Calculated properties

RPBE//r²SCAN+rVV10 predicts that the etch step *TiF + HCl(g) → *TiF-Cl + H (on 1 O) (HCl splitting its H-Cl bond) on fluorinated anatase TiO₂(001) slab, terminal F density 4.7 nm⁻² (1.28 nm² supercell) (remark: not checked against measurements) has an adsorption energy of the reactant in the initial state, negative when bound of 0.37 eV and a reaction energy relative to the separated reactants of 0.04 eV.

r²SCAN+rVV10 gives the etch step (*O)3SiF + HF(g) → (*O)2SiF2 + *OH (HF breaking the Si-O back bond) on a-SiO₂ with 4.1 OH/nm² (bonded neighbors of one Si in the initial state: F (1.59 Å), O (1.60 Å), O (1.63 Å), O (1.63 Å), lateral cell area 1.45 nm²) (remark: not checked against measurements; one patch of a glass that a learned potential made; one site of one small amorphous model; the reference surface relaxed to a lower form; the surface is metastable, as it has a lower form) an adsorption energy of the reactant in the initial state, negative when bound of -0.69 eV.

r²SCAN+rVV10 gives the reaction Si(SiH3)4(g) → Si(SiH3)3* + SiH3* (dissociative adsorption) at neighbouring atoms of two dimers in one row (bare Si and bare Si) on otherwise H-passivated Si(001)-2×1 surface (2.36 nm² supercell) (remark: not checked against measurements) a ΔE_ads before reaction (negative if bound) of -0.60 eV and a reaction energy from separated reactants to product of -2.82 eV.

r²SCAN+rVV10 predicts that the etch step (*N)TiF3 + HCl(g) → *NH + TiClF3(g) (HCl breaking the last Ti-N back bond; once the site has reacted with 2 HF; Ti in place of the reacting Si atom; the site also has a dative bond to *NH; the site also has a dative bond to *NH2) on (0001) surface of β-Si₃N₄ terminated by NH₂ (6.0 nm⁻²) and NH (6.0 nm⁻²) (cell area 1.50 nm²) (remark: not checked against measurements; a proton is already shared or passed in the adsorbed state; the reference surface relaxed to a lower form) has an energy of adsorption before reaction (negative = favourable) of -1.22 eV.

RPBE//r²SCAN+rVV10 predicts that the etch step (*Ge)3GeBr + NH3(g) → (*Ge)3Ge(NH2) + HBr(g) (NH3 replacing Br) on Ge(111), with one Br on each top Ge atom (1.25 nm² cell) (remark: not checked against measurements) has an adsorption energy of the reactant in the initial state, negative when bound of 0.04 eV.

HSE06-D3(BJ)//r²SCAN+rVV10 gives the reaction O-SnMe3* + H2O → O-SnMe2(OH)* + CH4 (co-reactant's ligand exchange; following O-H* + SnMe4 → O-SnMe3* + CH4; the grafted Sn is bonded to one O of the surface) on hydroxylated rutile SnO2(110), with 4.7 terminal OH and 4.7 bridging OH per nm² (1.29 nm² cell) (remark: not checked against measurements; sensitive to the slab's thickness) a ΔE_ads before reaction (negative if bound) of -0.71 eV.

r²SCAN+rVV10 predicts that the reaction PH3(g) → PH2* + H* (dissociative adsorption) at two neighbouring top atoms (bare C and bare C) on otherwise H-covered diamond(111) (0.88 nm² cell) (remark: not checked against measurements; a structure isn't fully relaxed; its electronic state is in doubt) has a ΔE_ads before reaction (negative if bound) of -0.27 eV and a reaction energy from separated reactants to product of -3.27 eV.

r²SCAN+rVV10 predicts that the etch step *GeF + HF(g) → *GeF-F + H (on 1 O) (HF splitting its H-F bond; once the site has reacted with 1 HF) on bare (110) surface of rutile GeO₂ (cell area 1.07 nm²) (remark: not checked against measurements; sensitive to the slab's thickness) has an energy of adsorption before reaction (negative = favourable) of -0.96 eV.

rev-vdW-DF2//r²SCAN+rVV10 gives the reaction GaH(g) + H* → GaH2* (insertion in a surface bond) at a surface N atom on InN(000-1) with adsorbed H (θ_H = 0.75 ML, cell area 1.30 nm²) (remark: not checked against measurements) a ΔE_ads before reaction (negative if bound) of -1.41 eV and a reaction energy from separated reactants to product of -1.24 eV.

RPBE//r²SCAN+rVV10 predicts that the reaction Ga(CH3)3(g) → Ga(CH3)2* + CH3* (dissociative adsorption; Ga(CH3)2 goes to the P atom and CH3 to the In atom) at two top atoms that face each other across a trough (bare In and bare P) on clean InP(110) (1.47 nm² cell) (remark: not checked against measurements) has a pre-reaction adsorption energy (negative = energetically favorable) of 0.04 eV and a reaction energy ΔE (separated reactants → product) of 0.05 eV.

HSE06-D3(BJ)//r²SCAN+rVV10 predicts that the ligand transfer F* + Ga(CH3)3 → CH3* + GaF(CH3)2, which hands CH3 to a top Zr atom (originally bonded to 6 F) on beta-ZrF₄ (100) (1.54 nm² supercell) (remark: not checked against measurements) has an adsorption energy of the reactant in the initial state, negative when bound of -0.83 eV, a reaction energy from the separated reactants to the separated products of 0.98 eV, a reaction energy before product desorption, relative to the separated reactants of -0.89 eV and a desorption energy of the volatile product of 1.88 eV.

r²SCAN+rVV10 gives the reaction WCl5 → WCl4* + Cl* (dissociative adsorption) on clean W(110) (1.13 nm² supercell) (remark: not checked against measurements) a ΔE_ads before reaction (negative if bound) of -6.13 eV, a reaction energy from separated reactants to product of -6.45 eV and an E_rxn at the most stable site found (product vs. separated reactants) of -7.04 eV.

r²SCAN+rVV10 predicts that the reaction AlCH3(g) + H* → AlH(CH3)* (insertion in a surface bond) at a surface Ga atom on GaN(0001) with adsorbed H (θ_H = 0.75 ML, cell area 1.05 nm²) (remark: not checked against measurements) has a ΔE_ads before reaction (negative if bound) of -3.02 eV and a reaction energy from separated reactants to product of -2.53 eV.

RPBE//r²SCAN+rVV10 gives the reaction O-H* + B(OEt)3 → O-B(OEt)2* + EtOH (first ligand exchange) on hydroxylated α-Al₂O₃(0001) with 15.3 bridging OH per nm² (cell area 1.37 nm²) (remark: not checked against measurements) a pre-reaction adsorption energy (negative = energetically favorable) of 0.40 eV, a reaction energy from separated reactants to separated products of 0.55 eV, a ΔE (separated reactants → adsorbed products, before desorption) of 0.50 eV and an E_des of the gas-phase product of 0.04 eV.

RPBE//r²SCAN+rVV10 gives the ligand transfer F* + HCl → Cl* + HF, which hands Cl to a top Ca atom (originally bonded to 7 F) on CaF₂(111) (1.52 nm² supercell) (remark: not checked against measurements) an adsorption energy of the reactant in the initial state, negative when bound of 0.02 eV, a reaction energy from the separated reactants to the separated products of 0.01 eV, a reaction energy before product desorption, relative to the separated reactants of -0.12 eV and a desorption energy of the volatile product of 0.13 eV.

HSE06-D3(BJ)//r²SCAN+rVV10 predicts that the etch step (*Ge)(*GeH)(*Si)Si(OH) + HCl(g) → (*Ge)(*Si)SiCl(OH) + *GeH2 (HCl breaking the Si-Ge dimer bond) on Si0.5Ge0.5(100), with OH on each dimer's Si and H on its Ge, on alternate sides of the row (at the Si that starts bonded to O at 1.66, Si at 2.36, Ge at 2.40 and Ge at 2.46 Å, whose 2.46 Å bond breaks, 1.22 nm² cell) (remark: not checked against measurements; one random arrangement of the alloy) has an energy of adsorption before reaction (negative = favourable) of -0.49 eV and a product energy relative to the separated reactants of -1.07 eV.